Relaxed structures from a DFT study of these cases:
- a 2-atom Au cluster on bare CoSi2(111), ending in a Si-Co-Si trilayer
- a single Au adatom on bare CoSi2(111), ending in a Si-Co-Si trilayer
- a 3-atom Au cluster on bare CoSi2(111), ending in a Si-Co-Si trilayer
- a 4-atom Au cluster on bare CoSi2(111), ending in a Si-Co-Si trilayer
- a 5-atom Au cluster on bare CoSi2(111), ending in a Si-Co-Si trilayer
- a 6-atom Au cluster on bare CoSi2(111), ending in a Si-Co-Si trilayer

They can include metastable forms and reference structures, such as a clean host or a free molecule. Learned potentials proposed many of the starting structures, and made any amorphous part.

A slab (Au5Co27Si54), relaxed in RPBE with the first 27 atoms held:
86
Lattice="11.2586 0 0 -5.6293 9.7502 0 0 0 26.1" pbc="T T F"
Si 0 0 2
Si 3.753 0 2
Si 7.506 0 2
Si -1.876 3.25 2
Si 1.876 3.25 2
Si 5.629 3.25 2
Si -3.753 6.5 2
Si 0 6.5 2
Si 3.753 6.5 2
Co 0 2.167 2.766
Co 3.753 2.167 2.766
Co 7.506 2.167 2.766
Co -1.876 5.417 2.766
Co 1.876 5.417 2.766
Co 5.629 5.417 2.766
Co -3.753 8.667 2.766
Co 0 8.667 2.766
Co 3.753 8.667 2.766
Si 1.876 1.083 3.532
Si 5.629 1.083 3.532
Si 9.382 1.083 3.532
Si 0 4.333 3.532
Si 3.753 4.333 3.532
Si 7.506 4.333 3.532
Si -1.876 7.584 3.532
Si 1.876 7.584 3.532
Si 5.629 7.584 3.532
Si -3.764 8.658 5.043
Si 0.008 2.155 5.069
Si 3.756 2.153 5.062
Si 7.499 2.172 5.063
Si -1.897 5.423 5.065
Si 1.881 5.422 5.075
Si 5.639 5.427 5.053
Si 0.008 8.674 5.06
Si 3.765 8.662 5.056
Co 1.878 1.052 5.938
Co 9.384 1.081 5.897
Co -0.017 4.335 5.928
Co 3.771 4.333 5.898
Co -1.888 7.598 5.892
Co 1.89 7.594 5.937
Co 5.636 7.584 5.947
Co 5.632 1.084 5.96
Co 7.495 4.337 5.956
Si 1.886 3.242 6.677
Si 0 6.516 6.713
Si 3.763 0.006 6.782
Si 7.506 0.004 6.783
Si 5.626 3.246 6.79
Si 9.365 3.247 6.758
Si -3.751 6.501 6.783
Si 3.759 6.491 6.768
Si 5.626 9.742 6.788
Si 9.382 1.085 8.17
Si 3.77 4.321 8.215
Si -1.877 7.6 8.159
Si 1.895 1.042 8.267
Si 5.63 1.08 8.298
Si -0.026 4.342 8.252
Si 7.489 4.338 8.29
Si 1.889 7.601 8.265
Si 5.639 7.577 8.28
Co 1.868 3.245 8.964
Co -0.024 6.524 9.047
Co 9.357 3.214 9.137
Co 3.76 6.464 9.123
Co 7.56 0.013 9.164
Co 11.211 -0.001 9.176
Co 5.596 3.257 9.162
Co -3.715 6.527 9.17
Co -1.881 9.73 9.178
Si 0.049 2.154 9.731
Si 1.901 5.423 9.745
Si -1.884 5.357 9.816
Si 5.643 5.422 9.796
Si 0.066 8.721 9.804
Si 3.727 2.182 9.86
Si 7.397 2.188 9.863
Si 3.755 8.537 9.872
Si -3.828 8.714 9.872
Au -1.869 7.628 11.048
Au 9.228 0.941 11.092
Au 2.093 3.496 11.538
Au 0.324 5.843 11.7
Au -0.814 3.335 11.762

A slab (Au5Co27Si54), relaxed in RPBE with the first 27 atoms held:
86
Lattice="11.2586 0 0 -5.6293 9.7502 0 0 0 26.1" pbc="T T F"
Si 0 0 2
Si 3.753 0 2
Si 7.506 0 2
Si -1.876 3.25 2
Si 1.876 3.25 2
Si 5.629 3.25 2
Si -3.753 6.5 2
Si 0 6.5 2
Si 3.753 6.5 2
Co 0 2.167 2.766
Co 3.753 2.167 2.766
Co 7.506 2.167 2.766
Co -1.876 5.417 2.766
Co 1.876 5.417 2.766
Co 5.629 5.417 2.766
Co -3.753 8.667 2.766
Co 0 8.667 2.766
Co 3.753 8.667 2.766
Si 1.876 1.083 3.532
Si 5.629 1.083 3.532
Si 9.382 1.083 3.532
Si 0 4.333 3.532
Si 3.753 4.333 3.532
Si 7.506 4.333 3.532
Si -1.876 7.584 3.532
Si 1.876 7.584 3.532
Si 5.629 7.584 3.532
Si -0.003 8.666 5.048
Si 0 2.17 5.065
Si 3.755 2.169 5.064
Si 7.509 2.162 5.061
Si -1.868 5.421 5.06
Si 1.862 5.42 5.052
Si 5.621 5.418 5.066
Si -3.746 8.66 5.066
Si 3.756 8.669 5.055
Co 1.88 1.08 5.921
Co 5.632 1.071 5.931
Co 9.386 1.079 5.943
Co 3.727 4.343 5.933
Co 7.513 4.336 5.913
Co -1.861 7.582 5.942
Co 1.872 7.589 5.896
Co 5.628 7.586 5.939
Co 0.001 4.336 5.952
Si 5.625 3.253 6.716
Si 0.004 0.002 6.792
Si 3.754 0 6.789
Si 7.512 0.01 6.78
Si 1.865 3.238 6.79
Si 9.381 3.246 6.778
Si -3.748 6.501 6.761
Si 0.005 6.495 6.796
Si 3.753 6.508 6.771
Si 1.875 1.069 8.244
Si 7.521 4.326 8.236
Si 3.725 4.354 8.247
Si 1.879 7.604 8.151
Si 5.66 1.065 8.263
Si 9.373 1.074 8.277
Si -0.01 4.336 8.288
Si -1.849 7.579 8.278
Si 5.619 7.59 8.272
Co 5.601 3.264 9.016
Co 3.743 0.007 9.148
Co 9.365 3.247 9.14
Co -3.74 6.501 9.101
Co 0.032 0.005 9.16
Co 1.848 3.209 9.161
Co 0.059 6.52 9.197
Co 3.691 6.537 9.161
Co 1.88 9.717 9.181
Si -0.056 2.143 9.815
Si 3.769 2.128 9.78
Si -1.876 5.422 9.79
Si 5.678 5.434 9.756
Si -3.736 8.651 9.81
Si 7.484 2.182 9.861
Si 1.855 5.315 9.895
Si -0.093 8.728 9.901
Si 3.848 8.763 9.907
Au 1.867 7.623 11.021
Au 5.858 3.216 11.568
Au 2.648 3.447 11.629
Au 4.201 5.954 11.698
Au 4.319 4.077 13.73

A slab (Au6Co27Si54), relaxed in r2SCAN+rVV10 with the first 27 atoms held:
87
Lattice="11.2586 0 0 -5.6293 9.7502 0 0 0 26.1" pbc="T T F"
Si 0 0 2
Si 3.753 0 2
Si 7.506 0 2
Si -1.876 3.25 2
Si 1.876 3.25 2
Si 5.629 3.25 2
Si -3.753 6.5 2
Si 0 6.5 2
Si 3.753 6.5 2
Co 0 2.167 2.766
Co 3.753 2.167 2.766
Co 7.506 2.167 2.766
Co -1.876 5.417 2.766
Co 1.876 5.417 2.766
Co 5.629 5.417 2.766
Co -3.753 8.667 2.766
Co 0 8.667 2.766
Co 3.753 8.667 2.766
Si 1.876 1.083 3.532
Si 5.629 1.083 3.532
Si 9.382 1.083 3.532
Si 0 4.333 3.532
Si 3.753 4.333 3.532
Si 7.506 4.333 3.532
Si -1.876 7.584 3.532
Si 1.876 7.584 3.532
Si 5.629 7.584 3.532
Si 0.018 2.177 5.034
Si 3.734 2.171 5.034
Si 7.503 2.167 5.049
Si -1.858 5.431 5.034
Si 1.876 5.418 5.018
Si 5.611 5.418 5.045
Si -0.008 8.648 5.033
Si -3.753 8.668 5.05
Si 3.741 8.652 5.045
Co 5.606 1.073 5.82
Co 9.397 1.089 5.833
Co 0.016 4.348 5.822
Co 7.514 4.352 5.832
Co 1.873 1.094 5.877
Co 3.721 4.338 5.856
Co -1.873 7.584 5.878
Co 1.86 7.559 5.858
Co 5.612 7.58 5.851
Si 5.614 3.256 6.528
Si 1.867 9.747 6.527
Si 3.735 0.001 6.638
Si -1.871 3.262 6.575
Si -3.764 6.524 6.62
Si -5.623 9.743 6.619
Si 1.867 3.248 6.671
Si -0.015 6.509 6.671
Si 3.736 6.499 6.657
Si 0.02 4.354 8.034
Si 5.587 1.065 8.086
Si 9.416 1.086 8.097
Si 3.69 4.321 8.146
Si 7.521 4.369 8.096
Si 1.829 7.545 8.146
Si 5.601 7.572 8.128
Si 1.875 1.099 8.169
Si -1.87 7.583 8.17
Co 5.623 3.275 8.772
Co 1.886 9.747 8.771
Co -1.842 3.276 8.88
Co 7.468 6.532 8.938
Co 5.632 9.713 8.937
Co 3.758 0.012 8.971
Co 1.833 3.256 9.04
Co -0.023 6.476 9.043
Co 3.726 6.494 8.987
Si 7.488 2.169 9.366
Si 5.568 5.427 9.548
Si 3.72 8.63 9.543
Si -3.737 8.689 9.516
Si -0.006 2.078 9.647
Si 3.779 2.191 9.633
Si -1.964 5.47 9.643
Si 0.022 8.701 9.631
Si 1.919 5.454 9.702
Au -0.064 4.306 10.76
Au 7.184 0.32 11.282
Au 10.084 0.499 11.26
Au 5.736 2.82 11.282
Au 7.342 5.232 11.256
Au 8.639 2.824 11.531

A slab (Au6Co27Si54), relaxed in r2SCAN+rVV10 with the first 27 atoms held:
87
Lattice="11.2586 0 0 -5.6293 9.7502 0 0 0 26.1" pbc="T T F"
Si 0 0 2
Si 3.753 0 2
Si 7.506 0 2
Si -1.876 3.25 2
Si 1.876 3.25 2
Si 5.629 3.25 2
Si -3.753 6.5 2
Si 0 6.5 2
Si 3.753 6.5 2
Co 0 2.167 2.766
Co 3.753 2.167 2.766
Co 7.506 2.167 2.766
Co -1.876 5.417 2.766
Co 1.876 5.417 2.766
Co 5.629 5.417 2.766
Co -3.753 8.667 2.766
Co 0 8.667 2.766
Co 3.753 8.667 2.766
Si 1.876 1.083 3.532
Si 5.629 1.083 3.532
Si 9.382 1.083 3.532
Si 0 4.333 3.532
Si 3.753 4.333 3.532
Si 7.506 4.333 3.532
Si -1.876 7.584 3.532
Si 1.876 7.584 3.532
Si 5.629 7.584 3.532
Si -0.014 2.171 5.037
Si 3.767 2.172 5.043
Si 7.499 2.166 5.021
Si -1.883 5.4 5.043
Si 1.873 5.419 5.047
Si 5.628 5.403 5.035
Si 0.022 8.684 5.041
Si 3.741 8.669 5.027
Si -3.763 8.668 5.05
Co 1.868 1.097 5.844
Co 9.358 1.089 5.811
Co 3.757 4.333 5.849
Co -1.866 7.588 5.822
Co 5.604 7.579 5.838
Co 5.643 1.099 5.873
Co -0.015 4.326 5.864
Co 7.497 4.309 5.857
Co 1.883 7.596 5.869
Si 7.497 6.496 6.534
Si 3.755 0.012 6.562
Si 11.238 0.004 6.574
Si 1.875 3.272 6.617
Si 0.008 6.5 6.594
Si 3.737 6.492 6.647
Si 7.492 0 6.664
Si 5.614 3.258 6.674
Si 9.368 3.251 6.655
Si 9.351 1.08 8.021
Si 1.864 1.116 8.109
Si -0.013 4.322 8.144
Si 3.761 4.338 8.128
Si 7.485 4.296 8.144
Si -1.848 7.581 8.083
Si 5.585 7.567 8.107
Si 5.66 1.106 8.162
Si 1.888 7.601 8.155
Co -3.741 6.49 8.784
Co 3.756 0.012 8.851
Co 11.209 0.023 8.86
Co 1.884 3.285 8.93
Co 0.011 6.492 8.895
Co 7.526 0.011 9.025
Co 9.362 3.209 9.005
Co 5.602 3.282 9.025
Co 3.763 6.477 8.986
Si -3.777 8.662 9.384
Si -1.886 5.385 9.517
Si 1.887 5.445 9.515
Si 0.03 2.227 9.6
Si 3.764 2.172 9.59
Si -0.008 8.678 9.572
Si 7.405 2.216 9.693
Si 5.656 5.456 9.657
Si 3.745 8.567 9.671
Au 9.342 1.091 10.761
Au -1.085 7.017 11.224
Au 1.913 2.073 11.268
Au 7.284 6.857 11.294
Au -5.259 9.406 11.439
Au -2.437 9.378 11.453

A slab (Au6Co27Si54), relaxed in r2SCAN+rVV10 with the first 27 atoms held:
87
Lattice="11.2586 0 0 -5.6293 9.7502 0 0 0 26.1" pbc="T T F"
Si 0 0 2
Si 3.753 0 2
Si 7.506 0 2
Si -1.876 3.25 2
Si 1.876 3.25 2
Si 5.629 3.25 2
Si -3.753 6.5 2
Si 0 6.5 2
Si 3.753 6.5 2
Co 0 2.167 2.766
Co 3.753 2.167 2.766
Co 7.506 2.167 2.766
Co -1.876 5.417 2.766
Co 1.876 5.417 2.766
Co 5.629 5.417 2.766
Co -3.753 8.667 2.766
Co 0 8.667 2.766
Co 3.753 8.667 2.766
Si 1.876 1.083 3.532
Si 5.629 1.083 3.532
Si 9.382 1.083 3.532
Si 0 4.333 3.532
Si 3.753 4.333 3.532
Si 7.506 4.333 3.532
Si -1.876 7.584 3.532
Si 1.876 7.584 3.532
Si 5.629 7.584 3.532
Si -0.018 2.172 5.041
Si 7.522 2.174 5.038
Si -1.872 5.419 5.029
Si 1.86 5.433 5.044
Si 5.643 5.432 5.039
Si -3.76 8.65 5.041
Si 0.003 8.645 5.044
Si 3.744 2.163 5.053
Si 3.749 8.665 5.053
Co 1.85 1.073 5.838
Co 5.643 1.073 5.82
Co -0.017 4.346 5.845
Co 7.522 4.349 5.836
Co 3.747 4.359 5.821
Co -1.88 7.565 5.846
Co 9.373 1.089 5.869
Co 1.868 7.584 5.878
Co 5.627 7.58 5.873
Si 1.865 3.255 6.549
Si 5.627 3.257 6.508
Si -1.885 9.748 6.543
Si 9.375 3.254 6.636
Si 3.742 6.518 6.649
Si 7.496 6.506 6.644
Si 1.878 9.747 6.647
Si 5.607 9.748 6.637
Si -0.008 6.504 6.661
Si 1.817 1.059 8.127
Si 5.654 1.061 8.091
Si -0.033 4.34 8.126
Si 3.74 4.373 8.092
Si 7.531 4.354 8.107
Si -1.892 7.558 8.125
Si 9.365 1.08 8.167
Si 1.873 7.588 8.178
Si 5.614 7.579 8.172
Co 5.625 3.256 8.748
Co 1.866 3.265 8.803
Co -1.879 9.748 8.792
Co 7.489 0.006 8.986
Co 9.374 3.252 8.957
Co -0.014 6.502 8.998
Co 3.741 6.495 8.988
Co 7.496 6.504 8.975
Co 5.61 9.748 8.957
Si 3.743 2.171 9.321
Si -0.035 2.164 9.628
Si 7.513 2.203 9.61
Si -1.89 5.417 9.583
Si 1.821 5.431 9.624
Si 5.648 5.422 9.61
Si -0.029 8.636 9.617
Si -3.785 8.665 9.629
Si 3.749 8.679 9.559
Au 6.177 0.708 11.235
Au 3.68 4.997 11.236
Au 1.394 3.289 11.305
Au 6.205 3.6 11.27
Au -2.077 9.31 11.298
Au 3.87 2.233 11.798

A slab (Au6Co27Si54), relaxed in r2SCAN+rVV10 with the first 27 atoms held:
87
Lattice="11.2586 0 0 -5.6293 9.7502 0 0 0 26.1" pbc="T T F"
Si 0 0 2
Si 3.753 0 2
Si 7.506 0 2
Si -1.876 3.25 2
Si 1.876 3.25 2
Si 5.629 3.25 2
Si -3.753 6.5 2
Si 0 6.5 2
Si 3.753 6.5 2
Co 0 2.167 2.766
Co 3.753 2.167 2.766
Co 7.506 2.167 2.766
Co -1.876 5.417 2.766
Co 1.876 5.417 2.766
Co 5.629 5.417 2.766
Co -3.753 8.667 2.766
Co 0 8.667 2.766
Co 3.753 8.667 2.766
Si 1.876 1.083 3.532
Si 5.629 1.083 3.532
Si 9.382 1.083 3.532
Si 0 4.333 3.532
Si 3.753 4.333 3.532
Si 7.506 4.333 3.532
Si -1.876 7.584 3.532
Si 1.876 7.584 3.532
Si 5.629 7.584 3.532
Si 0 2.166 5.047
Si 3.765 2.183 5.031
Si 7.493 2.183 5.031
Si -1.896 5.42 5.031
Si 1.897 5.419 5.031
Si 5.629 5.417 5.014
Si -3.761 8.648 5.031
Si 3.761 8.647 5.031
Si 0 8.667 5.04
Co 1.887 1.077 5.833
Co 9.372 1.077 5.832
Co 0 4.345 5.832
Co 5.629 1.102 5.857
Co 3.773 4.345 5.861
Co 7.485 4.345 5.86
Co -1.893 7.574 5.857
Co 1.893 7.574 5.857
Co 5.629 7.56 5.861
Si 1.889 3.257 6.573
Si 9.37 3.257 6.57
Si 0 6.516 6.611
Si -1.863 9.742 6.612
Si 1.863 9.742 6.611
Si 5.629 9.736 6.572
Si 5.629 3.255 6.69
Si 3.757 6.498 6.69
Si 7.501 6.498 6.69
Si 1.904 1.067 8.102
Si 5.629 1.103 8.142
Si 9.354 1.067 8.102
Si 0 4.366 8.102
Si 3.783 4.351 8.148
Si 7.475 4.351 8.147
Si 5.629 7.548 8.148
Si -1.894 7.574 8.142
Si 1.893 7.574 8.141
Co 1.889 3.257 8.839
Co 9.37 3.257 8.834
Co 5.629 9.736 8.838
Co 0 6.52 8.901
Co -1.859 9.74 8.902
Co 1.859 9.74 8.9
Co 5.629 3.249 9.028
Co -3.752 6.5 9.028
Co 3.751 6.501 9.029
Si -0.001 2.167 9.407
Si 0 8.667 9.478
Si 3.76 2.184 9.62
Si 7.5 2.186 9.621
Si -1.897 5.412 9.621
Si 1.895 5.414 9.622
Si -3.765 8.651 9.62
Si 3.765 8.652 9.622
Si 5.629 5.417 9.656
Au 2.766 0.569 11.259
Au 8.477 0.564 11.263
Au -0.004 5.373 11.262
Au -0.008 0.468 11.407
Au -1.49 3.025 11.403
Au 1.464 3.02 11.408

A slab (Au6Co27Si54), relaxed in r2SCAN+rVV10 with the first 27 atoms held:
87
Lattice="11.2586 0 0 -5.6293 9.7502 0 0 0 26.1" pbc="T T F"
Si 0 0 2
Si 3.753 0 2
Si 7.506 0 2
Si -1.876 3.25 2
Si 1.876 3.25 2
Si 5.629 3.25 2
Si -3.753 6.5 2
Si 0 6.5 2
Si 3.753 6.5 2
Co 0 2.167 2.766
Co 3.753 2.167 2.766
Co 7.506 2.167 2.766
Co -1.876 5.417 2.766
Co 1.876 5.417 2.766
Co 5.629 5.417 2.766
Co -3.753 8.667 2.766
Co 0 8.667 2.766
Co 3.753 8.667 2.766
Si 1.876 1.083 3.532
Si 5.629 1.083 3.532
Si 9.382 1.083 3.532
Si 0 4.333 3.532
Si 3.753 4.333 3.532
Si 7.506 4.333 3.532
Si -1.876 7.584 3.532
Si 1.876 7.584 3.532
Si 5.629 7.584 3.532
Si 0.023 2.175 5.032
Si 3.747 2.162 5.014
Si 7.492 2.175 5.033
Si -1.875 5.417 5.04
Si 1.876 5.391 5.029
Si 5.631 5.399 5.032
Si -3.733 8.681 5.032
Si -0.022 8.678 5.029
Si 3.756 8.668 5.045
Co 5.606 1.097 5.847
Co 9.393 1.1 5.835
Co 3.754 4.306 5.847
Co 1.857 7.571 5.823
Co 5.65 7.584 5.835
Co 1.892 1.092 5.868
Co 0.009 4.326 5.871
Co 7.497 4.328 5.868
Co -1.878 7.594 5.871
Si 7.496 0.004 6.532
Si 3.752 6.489 6.531
Si 0.014 0.007 6.584
Si -1.879 3.266 6.642
Si -3.739 6.489 6.643
Si -0.016 6.49 6.631
Si 3.753 0.001 6.683
Si 1.878 3.249 6.683
Si 5.628 3.248 6.679
Si 5.595 1.105 8.128
Si 9.384 1.119 8.104
Si 3.755 4.291 8.128
Si 1.83 7.555 8.099
Si 5.663 7.565 8.104
Si 1.908 1.1 8.162
Si 0.009 4.325 8.165
Si 7.492 4.324 8.159
Si -1.877 7.593 8.165
Co 3.749 6.491 8.766
Co 1.868 9.748 8.767
Co 0.017 0.008 8.87
Co -0.014 6.489 8.93
Co 5.63 3.249 9.015
Co 1.882 3.257 9.01
Co 9.369 3.258 8.953
Co 7.507 6.483 8.954
Co -1.867 9.749 9.01
Si 3.755 8.666 9.322
Si -1.878 5.415 9.513
Si 7.467 2.146 9.636
Si 0.03 2.18 9.607
Si 3.752 2.165 9.644
Si 5.593 5.392 9.636
Si -3.725 8.684 9.607
Si 1.908 5.393 9.659
Si -0.004 8.705 9.658
Au 9.44 1.889 11.217
Au 6.352 7.23 11.216
Au 7.269 0.083 11.332
Au 3.701 6.254 11.33
Au 1.008 7.087 11.29
Au 4.312 8.99 11.654

A slab (Au6Co27Si54), relaxed in r2SCAN+rVV10 with the first 27 atoms held:
87
Lattice="11.2586 0 0 -5.6293 9.7502 0 0 0 26.1" pbc="T T F"
Si 0 0 2
Si 3.753 0 2
Si 7.506 0 2
Si -1.876 3.25 2
Si 1.876 3.25 2
Si 5.629 3.25 2
Si -3.753 6.5 2
Si 0 6.5 2
Si 3.753 6.5 2
Co 0 2.167 2.766
Co 3.753 2.167 2.766
Co 7.506 2.167 2.766
Co -1.876 5.417 2.766
Co 1.876 5.417 2.766
Co 5.629 5.417 2.766
Co -3.753 8.667 2.766
Co 0 8.667 2.766
Co 3.753 8.667 2.766
Si 1.876 1.083 3.532
Si 5.629 1.083 3.532
Si 9.382 1.083 3.532
Si 0 4.333 3.532
Si 3.753 4.333 3.532
Si 7.506 4.333 3.532
Si -1.876 7.584 3.532
Si 1.876 7.584 3.532
Si 5.629 7.584 3.532
Si -0.022 2.175 5.033
Si 3.755 2.176 5.046
Si 7.532 2.175 5.034
Si -1.875 5.411 5.012
Si 1.863 5.431 5.027
Si 5.646 5.431 5.027
Si -3.755 8.643 5.028
Si 0.006 8.643 5.029
Si 3.755 8.668 5.038
Co 1.856 1.072 5.827
Co 5.654 1.071 5.827
Co -0.02 4.343 5.848
Co 7.528 4.343 5.848
Co 3.755 4.362 5.841
Co -1.875 7.555 5.84
Co 9.385 1.084 5.886
Co 1.874 7.584 5.878
Co 5.636 7.584 5.878
Si -1.874 9.741 6.522
Si 1.873 3.257 6.557
Si 5.637 3.256 6.556
Si -1.874 3.247 6.686
Si -3.754 6.5 6.667
Si 0.005 6.5 6.666
Si 3.755 6.516 6.667
Si 1.893 9.742 6.671
Si 5.618 9.742 6.672
Si 1.843 1.067 8.097
Si 5.67 1.067 8.098
Si -0.017 4.353 8.127
Si 3.757 4.394 8.128
Si 7.531 4.354 8.127
Si -1.873 7.542 8.112
Si 9.386 1.077 8.183
Si 1.881 7.593 8.174
Si 5.632 7.592 8.174
Co 1.872 3.247 8.798
Co 5.642 3.248 8.797
Co -1.873 9.742 8.756
Co 0.01 0.008 9.003
Co 7.503 0.008 9.001
Co -1.873 3.251 9.016
Co -3.752 6.497 8.984
Co 0.007 6.497 8.982
Co 3.757 6.508 8.982
Si 3.757 2.165 9.326
Si -0.02 2.203 9.646
Si 7.532 2.203 9.645
Si -1.872 5.419 9.606
Si -3.731 8.63 9.625
Si -0.015 8.63 9.624
Si 3.756 8.653 9.583
Si 1.879 5.436 9.652
Si 5.633 5.435 9.653
Au 1.278 0.769 11.253
Au 6.239 0.766 11.254
Au 1.569 3.608 11.306
Au 5.952 3.606 11.305
Au -1.872 9.062 11.286
Au 3.759 2.031 11.792

A slab (Au6Co27Si54), relaxed in r2SCAN+rVV10 with the first 27 atoms held:
87
Lattice="11.2586 0 0 -5.6293 9.7502 0 0 0 26.1" pbc="T T F"
Si 0 0 2
Si 3.753 0 2
Si 7.506 0 2
Si -1.876 3.25 2
Si 1.876 3.25 2
Si 5.629 3.25 2
Si -3.753 6.5 2
Si 0 6.5 2
Si 3.753 6.5 2
Co 0 2.167 2.766
Co 3.753 2.167 2.766
Co 7.506 2.167 2.766
Co -1.876 5.417 2.766
Co 1.876 5.417 2.766
Co 5.629 5.417 2.766
Co -3.753 8.667 2.766
Co 0 8.667 2.766
Co 3.753 8.667 2.766
Si 1.876 1.083 3.532
Si 5.629 1.083 3.532
Si 9.382 1.083 3.532
Si 0 4.333 3.532
Si 3.753 4.333 3.532
Si 7.506 4.333 3.532
Si -1.876 7.584 3.532
Si 1.876 7.584 3.532
Si 5.629 7.584 3.532
Si 3.753 2.145 5.028
Si 0.003 2.167 5.038
Si 7.509 2.158 5.03
Si -1.862 5.42 5.032
Si 1.855 5.423 5.024
Si 5.63 5.41 5.04
Si -3.734 8.674 5.036
Si -0.005 8.663 5.021
Si 3.742 8.672 5.034
Co 5.633 1.064 5.847
Co 3.726 4.317 5.82
Co 7.522 4.329 5.847
Co 5.638 7.594 5.839
Co 1.885 1.083 5.875
Co 9.376 1.083 5.865
Co 0.003 4.337 5.871
Co -1.861 7.586 5.862
Co 1.857 7.588 5.85
Si -0.004 0.014 6.645
Si 5.623 3.24 6.575
Si -3.737 6.504 6.628
Si 3.744 6.497 6.565
Si -1.866 3.244 6.67
Si 1.859 3.243 6.672
Si -0.001 6.493 6.691
Si -1.872 9.747 6.684
Si 1.879 9.746 6.673
Si 5.65 1.051 8.136
Si 3.708 4.303 8.076
Si 7.547 4.309 8.123
Si 1.849 7.592 8.134
Si 5.635 7.62 8.105
Si 1.881 1.091 8.17
Si 9.378 1.083 8.16
Si 0.003 4.33 8.165
Si -1.846 7.58 8.159
Co 5.604 3.245 8.83
Co 3.754 6.478 8.817
Co -0.008 0.013 8.947
Co -3.728 6.517 8.928
Co 3.764 0.001 8.998
Co 9.375 3.247 8.992
Co 1.875 3.254 9.012
Co 0.002 6.483 9.019
Co 1.89 9.749 8.991
Si 5.636 5.409 9.332
Si 3.773 2.126 9.641
Si -0.023 2.178 9.569
Si -1.883 5.404 9.65
Si -3.713 8.691 9.614
Si 0.01 8.664 9.634
Si 7.5 2.159 9.682
Si 1.872 5.459 9.68
Si 3.71 8.643 9.668
Au 5.925 3.14 11.332
Au 3.057 3.864 11.285
Au 3.593 6.703 11.343
Au 5.725 8.531 11.259
Au 6.828 5.933 11.384
Au 4.818 4.954 13.066

A slab (Au6Co27Si54), relaxed in RPBE with the first 27 atoms held:
87
Lattice="11.2586 0 0 -5.6293 9.7502 0 0 0 26.1" pbc="T T F"
Si 0 0 2
Si 3.753 0 2
Si 7.506 0 2
Si -1.876 3.25 2
Si 1.876 3.25 2
Si 5.629 3.25 2
Si -3.753 6.5 2
Si 0 6.5 2
Si 3.753 6.5 2
Co 0 2.167 2.766
Co 3.753 2.167 2.766
Co 7.506 2.167 2.766
Co -1.876 5.417 2.766
Co 1.876 5.417 2.766
Co 5.629 5.417 2.766
Co -3.753 8.667 2.766
Co 0 8.667 2.766
Co 3.753 8.667 2.766
Si 1.876 1.083 3.532
Si 5.629 1.083 3.532
Si 9.382 1.083 3.532
Si 0 4.333 3.532
Si 3.753 4.333 3.532
Si 7.506 4.333 3.532
Si -1.876 7.584 3.532
Si 1.876 7.584 3.532
Si 5.629 7.584 3.532
Si 5.629 5.417 5.039
Si 0 2.167 5.083
Si 3.763 2.182 5.062
Si 7.495 2.182 5.062
Si -1.895 5.418 5.062
Si 1.895 5.418 5.062
Si -3.761 8.65 5.062
Si 3.761 8.649 5.062
Si 0 8.667 5.072
Co 1.888 1.077 5.909
Co 5.629 1.101 5.929
Co 9.37 1.076 5.908
Co 0.001 4.347 5.908
Co 3.775 4.346 5.934
Co 7.483 4.346 5.933
Co -1.891 7.575 5.929
Co 1.891 7.575 5.929
Co 5.629 7.558 5.934
Si 1.888 3.257 6.697
Si 9.371 3.256 6.694
Si 0 6.516 6.732
Si -1.863 9.742 6.733
Si 1.863 9.742 6.732
Si 5.629 9.737 6.696
Si 5.629 3.252 6.802
Si 3.754 6.499 6.802
Si 7.504 6.499 6.801
Si 1.899 1.071 8.223
Si 9.36 1.07 8.222
Si 0.001 4.359 8.222
Si 5.629 1.098 8.255
Si 3.784 4.351 8.262
Si 7.475 4.351 8.261
Si 5.629 7.548 8.261
Si -1.89 7.576 8.255
Si 1.889 7.576 8.254
Co 1.892 3.259 9.012
Co 9.368 3.258 9.008
Co 5.629 9.733 9.012
Co 0 6.514 9.071
Co -1.864 9.743 9.072
Co 1.864 9.743 9.071
Co 5.63 3.246 9.194
Co -3.75 6.502 9.194
Co 3.749 6.502 9.194
Si 0 2.167 9.632
Si 0 8.667 9.701
Si 3.754 2.183 9.827
Si 7.506 2.185 9.828
Si -1.892 5.407 9.827
Si 1.891 5.408 9.828
Si -3.767 8.657 9.826
Si 3.768 8.658 9.828
Si 5.629 5.417 9.855
Au 2.835 0.529 11.539
Au 8.411 0.524 11.542
Au -0.003 5.452 11.542
Au -0.007 0.423 11.662
Au -1.527 3.047 11.656
Au 1.504 3.041 11.663
